1. cubic BN, Si_B–Mg_B center, most stable configuration of each charge state: r2SCAN (remark: not checked against measurements) lowest principal value of the elastic dipole (positive if it expands the crystal) (charge 0) 37.2 eV, middle principal value of the elastic dipole (positive if it expands the crystal) (charge 0) 41.4 eV, highest principal value of the elastic dipole (positive if it expands the crystal) (charge 0) 43.8 eV
2. N vacancy near the interface of SiO2 on Si3N4 (model 2), 4.9 Å deep in the a-Si3N4 layer measured from interface 2, bonded to 3 Si: HSE06 (remark: one site in one model) net spin moment (charge state -1) 0.00 μB, shortest distance across the vacancy, Si-Si (charge state -1) 2.28 Å
3. reaction Co(Me-amd)2(g) + 4 HCOOH(g) → Co(s) + 4 HCN(g) + 8 CO(g) + 11 H2(g), Me-amd: N,N'-dimethylacetamidinate: RPBE//rev-vdW-DF2 (remark: this method missed its lab check, putting depositions too far uphill) electronic reaction energy 13.76 eV, reaction free energy with each gas at 1 bar (200 °C) -0.88 eV, reaction free energy with each gas at 1 bar (300 °C) -3.31 eV, reaction free energy with each gas at 1 bar (400 °C) -5.77 eV
4. TiN(111) terminated by a full O layer occupying the next N lattice sites, with one O in three bearing H, reaction O-H* + TiCl4 → O-TiCl3* + HCl (first ligand exchange), 0.93 nm² supercell: RPBE//r²SCAN+rVV10 (remark: not checked against measurements) adsorption energy before reaction (negative if bound) 0.60 eV, reaction energy (from the separated reactants to the separated products, at the best site found) 0.58 eV, reaction energy (from the separated reactants to the adsorbed products, before desorption) 0.47 eV
5. H2O adsorbed on Rh(211) already carrying 7.5 O adatoms per square nanometre, supercell area of 1.07 nm²: rev-vdW-DF2 shortest bond from adsorbate O to surface Rh 2.25 Å, O-H bond length within the adsorbate 0.98 Å
6. monoclinic HfO2 with a fluorinated (001) face carrying bridging fluorine at an areal density of 7.6 nm⁻², intact adsorbed acetic acid, adsorbate coverage of 0.95 per nm²: r²SCAN on r²SCAN+rVV10 geometries (remark: one of several forms of this termination; the surface is metastable, as it has a lower form) shift of the vacuum level by the adsorbate (relative to the adsorbate-free surface) -0.83 eV
7. adsorbate-free wurtzite-type ZnO(10-10), C atom (in CH3; bonded to 3 H, and to Zn of the surface) of the adsorbed product of the step AlMe2(OiPr) → AlMe(OiPr)* + Me*, adsorbate coverage of 0.75 per nm²: r²SCAN+rVV10 (remark: the product may have lower forms) bond length C-H 1.09 Å, bond length C-Zn (to the surface) 1.96 Å, height above the adsorbate-free surface's top heavy atom 2.1 Å
8. non-crystalline Ga-Zn oxide of metal composition Ga:Zn = 2:1, Ga atom (bonded to 4 O; 3.20 Å from the defect) at interstitial H (charge -1; as a hydroxyl; nearest metals Ga at 2.4 Å, Zn at 2.6 Å, Zn at 2.7 Å, Zn at 3.1 Å and Ga at 3.2 Å): LAK on r²SCAN geometries (remark: such values missed their lab check; a learned potential made the glass; metals trap two of the electrons) quadrupole coupling C_Q of ⁷¹Ga 11.6 MHz